Computed values

We ran r²SCAN with HSE06 band edges on a Cl_O center in W₂O₃(PO₄)₂ (#62) (4c (0.49, 0.25, 0.11)) (remark: further charges may be stable) and found that its number of unpaired electrons (q = +1) is 0.00 and its number of unpaired electrons (q = 0) is 1.

We ran r²SCAN with HSE06 band edges on N on O's site in Cs3LiTi7O16 (P1) (site 1a at 0.45 0.33 0.58) (remark: further charges may be stable) and found that its number of unpaired electrons (q = +3) is 0.00, its number of unpaired electrons (q = +2) is 1 and its number of unpaired electrons (q = -1) is 0.00.

We ran r²SCAN with HSE06 band edges on a Cr_Mg center in Mg₂Mo₃O₈ (#186) (2b site (1/3, 2/3, 0.44)) (remark: further charges may be stable) and found that its number of unpaired electrons (q = +1) is 3 and its number of unpaired electrons (q = 0) is 2.

When a Mg_La center in La₃CuSnSe₇ (#173) is calculated with r²SCAN+rVV10 with HSE06 band edges (remark: further charges may be stable), the number of unpaired electrons (q = 0) is 1 and the number of unpaired electrons (q = -1) is 0.00.

We ran r²SCAN with HSE06 band edges on a Si_Al center in SrGaAlS₄ (#125) (remark: further charges may be stable) and found that its number of unpaired electrons (q = +1) is 0.00 and its number of unpaired electrons (q = 0) is 1.

We ran r²SCAN with HSE06 band edges on a V_Sb center in Bi₂CuSbO₆ (#14) (remark: further charges may be stable) and found that its number of unpaired electrons (q = -2) is 1, its number of unpaired electrons (q = -3) is 2, its number of unpaired electrons (q = -4) is 1 and its number of unpaired electrons (q = -5) is 0.00.

We ran r²SCAN+rVV10 with HSE06 band edges on H on Se's site in 2H-WSe2 (P63/mmc) and found that its number of unpaired electrons (q = +1) is 0.00 and its number of unpaired electrons (q = 0) is 1.

When a F_O center in langasite-type Ca₃Al₃NbSi₂O₁₄ (Wyckoff position 2d (1/3, 2/3, 0.78)) is calculated with r²SCAN with HSE06 band edges (remark: further charges may be stable), the number of unpaired electrons (q = +1) is 0.00 and the number of unpaired electrons (q = 0) is 1.

We ran r²SCAN with HSE06 band edges on a C_O center in Sr₂GeO₄ (#33) (Wyck. 4a, frac. coords. 0.14 0.33 0.61) and found that its number of unpaired electrons (q = +4) is 0.00, its number of unpaired electrons (q = +3) is 1, its number of unpaired electrons (q = +2) is 0.00, its number of unpaired electrons (q = +1) is 1, its number of unpaired electrons (q = 0) is 0.00 and its number of unpaired electrons (q = -1) is 1.

When a Si_As center in NH₄ScAs₂O₇ (#14) (site multiplicity 4, Wyckoff letter e, coordinates 0.13 0.59 0.83) is calculated with r²SCAN with HSE06 band edges (remark: The perfect crystal gains by a distortion that a defect or a carrier set off in another calculation, so it is probably unstable at 0 K, and these numbers are for the undistorted form), the number of unpaired electrons (q = +1) is 0.00, the number of unpaired electrons (q = 0) is 1 and the number of unpaired electrons (q = -1) is 0.00.

We ran r²SCAN with HSE06 band edges on a V_Ga center in SrLaGaO₄ (#107) and found that its number of unpaired electrons (q = -2) is 1 and its number of unpaired electrons (q = -3) is 0.00.

We ran r²SCAN with HSE06 band edges on a V_Sn center in Ba₂TiSnO₆ (#225) and found that its number of unpaired electrons (q = +2) is 0.00, its number of unpaired electrons (q = +1) is 1, its number of unpaired electrons (q = 0) is 0.00 and its number of unpaired electrons (q = -4) is 0.00.

We ran r²SCAN with HSE06 band edges on a Hᵢ center in AlVO₄ (#12) and found that its number of unpaired electrons (q = +1) is 0.00 and its number of unpaired electrons (q = 0) is 1.

When Ru on B's site in h-BN (P63/mmc) is calculated with r²SCAN+rVV10 with HSE06 band edges, the number of unpaired electrons (q = +2) is 1, the number of unpaired electrons (q = +1) is 0.00, the number of unpaired electrons (q = 0) is 1, the number of unpaired electrons (q = -1) is 0.00, the number of unpaired electrons (q = -2) is 1 and the number of unpaired electrons (q = -3) is 0.00.

We ran r²SCAN with HSE06 band edges on a Cl_O center in M-type HoTaO₄ (frac. coords [0.16, 0.29, 0.66], Wyckoff symbol 8f) (remark: further charges may be stable) and found that its number of unpaired electrons (q = +1) is 0.00, its number of unpaired electrons (q = 0) is 1 and its number of unpaired electrons (q = -1) is 0.00.

We ran r²SCAN with HSE06 band edges on a Zn_Cu center in Cu₂MgSiSe₃S (#8) (remark: further charges may be stable) and found that its number of unpaired electrons (q = +1) is 0.00 and its number of unpaired electrons (q = 0) is 1.

We ran r²SCAN with HSE06 band edges on La vacancy in La3AgO6 (P2/m) (site 2n at 0.39 0.5 0.23) (remark: further charges may be stable) and found that its number of unpaired electrons (q = +1) is 2, its number of unpaired electrons (q = 0) is 1, its number of unpaired electrons (q = -1) is 0.00 and its number of unpaired electrons (q = -3) is 0.00.

When a Nb_Hf center in HfS₂ (#166) is calculated with r²SCAN+rVV10 with HSE06 band edges, the number of unpaired electrons (q = +1) is 0.00, the number of unpaired electrons (q = 0) is 1 and the number of unpaired electrons (q = -1) is 2.

When a V_Ca center in Ca₂SnO₄ (#55) is calculated with r²SCAN with HSE06 band edges (remark: further charges may be stable), the number of unpaired electrons (q = +2) is 2, the number of unpaired electrons (q = -1) is 1 and the number of unpaired electrons (q = -2) is 0.00.

We ran r²SCAN+rVV10 with HSE06 band edges on an As_Te center in BiGaTe (#8) (Wyck. 2a, frac. coords. 0.25 0 0.68) and found that its number of unpaired electrons (q = 0) is 1 and its number of unpaired electrons (q = -1) is 0.00.

We ran r²SCAN with HSE06 band edges on a V_Cs center in CsSb(PO₄)₂ (#147) (remark: further charges may be stable) and found that its number of unpaired electrons (q = 0) is 1 and its number of unpaired electrons (q = -1) is 0.00.

When a P_Si center in chalcopyrite BeSiAs₂ is calculated with r²SCAN with HSE06 band edges, the number of unpaired electrons (q = +1) is 0.00 and the number of unpaired electrons (q = 0) is 1.

We ran r²SCAN with HSE06 band edges on a Mg_Y center in Y₂(CN₂)₃ (#167) (remark: further charges may be stable) and found that its number of unpaired electrons (q = 0) is 1 and its number of unpaired electrons (q = -1) is 0.00.

We ran r²SCAN with HSE06 band edges on a V_Te center in β-TeO₃ and found that its number of unpaired electrons (q = +4) is 2, its number of unpaired electrons (q = +3) is 1, its number of unpaired electrons (q = +2) is 0.00 and its number of unpaired electrons (q = +1) is 1.